{"compound": "Hf3Sc3CoSb2", "space_group": "P-62m", "method": "PBEsol", "minimum optical phonon frequency ω_min at the Γ point (imaginary modes negative) [cm-1]": 82.57}
{"compound": "CSe2", "space_group": "P42/mnm", "system": "at 2 GPa", "method": "r2SCAN+D3(BJ)", "minimum optical phonon frequency ω_min at the Γ point (imaginary modes negative) [cm-1]": 49.92}
{"compound": "cubic intermetallic PuRu", "space_group": "Pm-3m", "system": "uniaxial strain ∥ [110]: +2.4%, transverse dimensions constant", "method": "r2SCAN", "remark": "doubtful", "minimum optical phonon frequency ω_min at the Γ point (imaginary modes negative) [cm-1]": 119.2}
{"compound": "orthorhombic Ag2SnSe3 (silver tin selenide)", "space_group": "Cmc2_1", "method": "MACE-MPA-0 (machine-learned potential)", "minimum optical phonon frequency ω_min at the Γ point (imaginary modes negative) [cm-1]": 24.96}
{"compound": "hexagonal intermetallic Ti4Al3", "space_group": "P6/mmm", "method": "EAM (force field)", "remark": "doubtful: it relaxed to a cell whose proportions differ from the given one's by over 8%", "minimum optical phonon frequency ω_min at the Γ point (imaginary modes negative) [cm-1]": 141.6}
{"compound": "cubic TeF6", "space_group": "Im-3m", "system": "pressurized to 6 GPa", "method": "rev-vdW-DF2", "minimum optical phonon frequency ω_min at the Γ point (imaginary modes negative) [cm-1]": -120.7}
{"compound": "Ta2Cr3Ni", "space_group": "R-3m", "method": "PET-OMat-S (machine-learned potential)", "minimum optical phonon frequency ω_min at the Γ point (imaginary modes negative) [cm-1]": 136.9}
{"compound": "rhombohedral Ga5NAs3Sb", "space_group": "R3m", "method": "PET-OMat-S (machine-learned potential)", "minimum optical phonon frequency ω_min at the Γ point (imaginary modes negative) [cm-1]": 36.26}
{"compound": "cubic intermetallic Ir7Co", "space_group": "Fm-3m", "method": "SevenNet-l3i5 (machine-learned potential)", "minimum optical phonon frequency ω_min at the Γ point (imaginary modes negative) [cm-1]": 73.88}
{"compound": "tetragonal BeZn3N2O", "space_group": "P4/mmm", "method": "PBEsol", "minimum optical phonon frequency ω_min at the Γ point (imaginary modes negative) [cm-1]": 92.91}
{"compound": "cubic BaSi2", "system": "(001) in-plane biaxial strain of +0.75%", "method": "PBEsol", "minimum optical phonon frequency ω_min at the Γ point (imaginary modes negative) [cm-1]": 54.89}
{"compound": "La3In3Se2S4", "space_group": "P1", "method": "PBEsol", "minimum optical phonon frequency ω_min at the Γ point (imaginary modes negative) [cm-1]": 36.91}
{"compound": "monoclinic intermetallic MnAu6Cd", "space_group": "C2/m", "method": "MACE-MPA-0 (machine-learned potential)", "minimum optical phonon frequency ω_min at the Γ point (imaginary modes negative) [cm-1]": 45.23}
{"compound": "tetragonal intermetallic WMoCo2", "space_group": "P4/mmm", "method": "SevenNet-l3i5 (machine-learned potential)", "minimum optical phonon frequency ω_min at the Γ point (imaginary modes negative) [cm-1]": 31.52}
{"compound": "orthorhombic intermetallic TaNbPt", "space_group": "Fmmm", "method": "PBEsol", "minimum optical phonon frequency ω_min at the Γ point (imaginary modes negative) [cm-1]": 83.46}
{"compound": "orthorhombic intermetallic Nb3Mo13", "space_group": "Amm2", "method": "PET-MAD-S 1.6 (machine-learned potential)", "minimum optical phonon frequency ω_min at the Γ point (imaginary modes negative) [cm-1]": 95.68}
{"compound": "hexagonal Rb2AgCuTe2 (rubidium silver copper telluride)", "space_group": "P-6m2", "method": "SevenNet-0 (machine-learned potential)", "minimum optical phonon frequency ω_min at the Γ point (imaginary modes negative) [cm-1]": 28.15}
{"compound": "triclinic C14H22Cl2Cu2N4O2", "space_group": "P-1", "system": "pressurized to 2 GPa", "method": "PET-OMat-S+D3(BJ) (machine-learned potential)", "minimum optical phonon frequency ω_min at the Γ point (imaginary modes negative) [cm-1]": 52.34}
{"compound": "tetragonal intermetallic Sc3Ag2In", "space_group": "P4/mmm", "method": "BEEF-vdW", "minimum optical phonon frequency ω_min at the Γ point (imaginary modes negative) [cm-1]": 72.22}
{"compound": "hexagonal Ir2B3 (iridium boride)", "space_group": "P6_3/mmc", "method": "HSE06", "minimum optical phonon frequency ω_min at the Γ point (imaginary modes negative) [cm-1]": 78.16}
{"compound": "tetragonal In2NiIr2CrTi2", "space_group": "P-4m2", "method": "PBEsol", "minimum optical phonon frequency ω_min at the Γ point (imaginary modes negative) [cm-1]": 57.47}
{"compound": "monoclinic IrSbS", "space_group": "P2_1/c", "method": "PET-MAD-S 1.6 (machine-learned potential)", "minimum optical phonon frequency ω_min at the Γ point (imaginary modes negative) [cm-1]": 97.93}
{"compound": "trigonal V2ZrSiC4", "space_group": "P3m1", "method": "MACE-MPA-0 (machine-learned potential)", "minimum optical phonon frequency ω_min at the Γ point (imaginary modes negative) [cm-1]": 81.05}
{"compound": "monoclinic Ce2IrGe (cerium iridium germanide)", "space_group": "P2_1/m", "method": "SevenNet-0 (machine-learned potential)", "minimum optical phonon frequency ω_min at the Γ point (imaginary modes negative) [cm-1]": 51.19}